DFT results

Calculations on an ordered monolayer of the amine C12H27N (R-NH2 → RNH2*, R = dodecyl) on Al₂O₃(11̄02) (α phase, clean surface) (molecules packed at 2.74 per nm², 2 to a cell) with rev-vdW-DF2 (remark: not checked against measurements) yield a reaction energy per molecule (from the uncoated surface and the gas, negative if favourable) of -2.66 eV and a reaction energy per area (from the uncoated surface and the gas, negative if favourable) of -7.3 eV/nm².

Calculations on an ordered monolayer of the silanetriol C10H7F17O3Si (O-H* + R-Si(OH)3 → O-Si(OH)2R* + H2O, R = 1H,1H,2H,2H-perfluorodecyl) on 4H-SiC(0001), with one OH on each top Si atom (3.05 molecules per nm², 1 per cell) with BEEF-vdW on rev-vdW-DF2 geometries (remark: not checked against measurements; on the hexagonally stacked one of this polytype's two terraces; the silanes aren't cross-linked; the reference surface relaxed to a lower form) yield a reaction energy per molecule (from the uncoated surface and the gas, negative if favourable) of -1.06 eV.

Calculations on an ordered monolayer of the amine C12H27N (R-NH2 → RNH2*, R = dodecyl) on bare (111)-oriented rhodium surface (molecules packed at 5.36 per nm², 1 to a cell) with BEEF-vdW on rev-vdW-DF2 geometries (remark: not checked against measurements) yield a reaction energy per molecule (from the uncoated surface and the gas, negative if favourable) of -1.40 eV and a work function of the uncoated surface of 5.36 eV.

With rev-vdW-DF2, we obtain for an ordered monolayer of the sulfonic acid C10H5F17O3S (R-SO3H → RSO3* + H*, R = 1H,1H,2H,2H-perfluorodecyl, H* on a surface anion) on bare m-HfO₂(001) surface (molecules packed at 2.53 per nm², 2 to a cell) (remark: not checked against measurements; the surface may rebuild to a lower form; includes a rearrangement of the surface) a reaction energy per molecule (from the uncoated surface and the gas, negative if favourable) of -3.65 eV and a reaction energy per area (from the uncoated surface and the gas, negative if favourable) of -9.2 eV/nm².

With rev-vdW-DF2, we obtain for an ordered monolayer of the phosphonic acid C6H7O3P (R-PO(OH)2 → RPO3H* + ½ H2, R = phenyl) on bare (111)-oriented nickel surface (molecules packed at 3.21 per nm², 1 to a cell) (remark: not checked against measurements) a reaction energy per molecule (from the uncoated surface and the gas, negative if favourable) of -1.73 eV, a reaction energy per area (from the uncoated surface and the gas, negative if favourable) of -5.5 eV/nm² and a work function of the uncoated surface of 5.37 eV.

With optB88-vdW on rev-vdW-DF2 geometries, we obtain for an ordered monolayer of the sulfonic acid C4H10O3S (R-SO3H → RSO3* + H*, R = butyl, H* on a surface anion) on clean β-Ga₂O₃(010) slab (molecules packed at 1.46 per nm², 1 to a cell) (remark: not checked against measurements; the uncoated surface has a lower, rebuilt form) a reaction energy per molecule (from the uncoated surface and the gas, negative if favourable) of -3.93 eV.

Calculations on an ordered monolayer of the phosphonic acid C6H7O3P (R-PO(OH)2 → RPO3H* + ½ H2, R = phenyl) on bare (111)-oriented aluminum surface (molecules packed at 4.84 per nm², 2 to a cell) with r2SCAN+rVV10 on rev-vdW-DF2 geometries (remark: not checked against measurements; a thicker slab binds a little more weakly) yield a reaction energy per molecule (from the uncoated surface and the gas, negative if favourable) of -2.82 eV.

With r2SCAN+rVV10 on rev-vdW-DF2 geometries, we obtain for an ordered monolayer of the phosphonic acid C12H27O3P (R-PO(OH)2 → RPO3H* + H*, R = dodecyl, H* on a surface anion) on bare tetragonal SrTiO3(001), TiO2-ended (molecules packed at 4.95 per nm², 3 to a cell) (remark: not checked against measurements; a proton has passed between the heads, so the equation gives their average form) a reaction energy per molecule (from the uncoated surface and the gas, negative if favourable) of -3.68 eV.

With BEEF-vdW on rev-vdW-DF2 geometries, we obtain for an ordered monolayer of the phosphonic acid C7H9O3P (R-PO(OH)2 → RPO3H* + ½ H2, R = benzyl) on bare NiAl(110) (4.33 molecules per nm², 2 per cell) (remark: not checked against measurements) a reaction energy per molecule (from the uncoated surface and the gas, negative if favourable) of -2.18 eV and a work function of the uncoated surface of 4.89 eV.

With r2SCAN+rVV10 on rev-vdW-DF2 geometries, we obtain for an ordered monolayer of the carboxylic acid C13H23F3O2 (R-COOH → RCOO* + H*, R = 12,12,12-trifluorododecyl, H* on a surface anion) on bare (101) surface of anatase TiO₂ (molecules packed at 3.45 per nm², 2 to a cell) (remark: not checked against measurements) a reaction energy per molecule (from the uncoated surface and the gas, negative if favourable) of -2.41 eV.

Calculations on an ordered monolayer of the thiol C8H18S (R-SH → RS* + H*, R = octyl, H* on a surface anion) on uncoated RuO₂(110) substrate (molecules packed at 3.4 per nm², 2 to a cell) with rev-vdW-DF2 (remark: not checked against measurements; r2SCAN+rVV10's magnetism here may be an artefact; without spin, though the layer may be magnetic) yield a reaction energy per molecule (from the uncoated surface and the gas, negative if favourable) of -2.65 eV and a reaction energy per area (from the uncoated surface and the gas, negative if favourable) of -9.0 eV/nm².

With optB88-vdW on rev-vdW-DF2 geometries, we obtain for an ordered monolayer of the alkyne C8H6 (R-C≡CH → RCC* + ½ H2, R = phenyl) on bare (111)-oriented platinum surface (molecules packed at 5 per nm², 2 to a cell) (remark: not checked against measurements; includes a rearrangement of the surface) a reaction energy per molecule (from the uncoated surface and the gas, negative if favourable) of -1.68 eV.

Calculations on an ordered monolayer of the thiol C11H24OS (R-SH → RS* + H*, R = 11-hydroxyundecyl, H* on a surface anion) on uncoated GaN(101̄0) substrate (molecules packed at 4.06 per nm², 2 to a cell) with BEEF-vdW on rev-vdW-DF2 geometries (remark: not checked against measurements) yield a reaction energy per molecule (from the uncoated surface and the gas, negative if favourable) of -3.19 eV.

With BEEF-vdW on rev-vdW-DF2 geometries, we obtain for an ordered monolayer of the phosphonic acid C4H11O3P (R-PO(OH)2 → RPO3H* + ½ H2, R = butyl) on bare Ti(0001) (3.85 molecules per nm², 2 per cell) (remark: not checked against measurements; r2SCAN+rVV10's magnetism here may be an artefact; without spin, though the layer may be magnetic) a reaction energy per molecule (from the uncoated surface and the gas, negative if favourable) of -3.57 eV.

With r2SCAN+rVV10 on rev-vdW-DF2 geometries, we obtain for an ordered monolayer of the phosphonic acid C12H27O3P (R-PO(OH)2 → RPO3H* + ½ H2, R = dodecyl) on bare WC(0001), ending in W (molecules packed at 3.9 per nm², 2 to a cell) (remark: not checked against measurements) a reaction energy per molecule (from the uncoated surface and the gas, negative if favourable) of -3.71 eV and a work function of the uncoated surface of 5.15 eV.

With BEEF-vdW on rev-vdW-DF2 geometries, we obtain for an ordered monolayer of the phosphonic acid C6H2F5O3P (R-PO(OH)2 → RPO3H* + ½ H2, R = pentafluorophenyl) on bare (111)-oriented iridium surface (molecules packed at 3.93 per nm², 2 to a cell) (remark: not checked against measurements; a thicker slab probably binds a little more strongly) a reaction energy per molecule (from the uncoated surface and the gas, negative if favourable) of -1.18 eV.

With rev-vdW-DF2, we obtain for an ordered monolayer of the phosphonic acid C12H24F3O3P (R-PO(OH)2 → RPO3H* + ½ H2, R = 12,12,12-trifluorododecyl) on bare (100)-oriented copper surface (molecules packed at 4.51 per nm², 2 to a cell) (remark: not checked against measurements) a reaction energy per molecule (from the uncoated surface and the gas, negative if favourable) of -2.63 eV, a reaction energy per area (from the uncoated surface and the gas, negative if favourable) of -11.9 eV/nm² and a work function of the uncoated surface of 4.81 eV.

Calculations on an ordered monolayer of the phosphonic acid C6H2F5O3P (R-PO(OH)2 → RPO3H* + H*, R = pentafluorophenyl, H* on a surface anion) on clean rutile SnO₂ (110) surface (molecules packed at 2.33 per nm², 1 to a cell) with optB88-vdW on rev-vdW-DF2 geometries (remark: not checked against measurements; sensitive to the slab's thickness; protons moved, so the layer isn't quite the equation's product) yield a reaction energy per molecule (from the uncoated surface and the gas, negative if favourable) of -4.23 eV.

With optB88-vdW on rev-vdW-DF2 geometries, we obtain for an ordered monolayer of the thiol C8H18S (R-SH → RS* + ½ H2, R = octyl) on bare Re(0001) (3.81 molecules per nm², 1 per cell) (remark: not checked against measurements) a reaction energy per molecule (from the uncoated surface and the gas, negative if favourable) of -2.89 eV.

With optB88-vdW on rev-vdW-DF2 geometries, we obtain for an ordered monolayer of the amine C12H27N (R-NH2 → RNH2*, R = dodecyl) on uncoated AlN(101̄0) substrate (molecules packed at 2.59 per nm², 2 to a cell) (remark: not checked against measurements; protons moved, so the layer isn't quite the equation's product) a reaction energy per molecule (from the uncoated surface and the gas, negative if favourable) of -3.86 eV.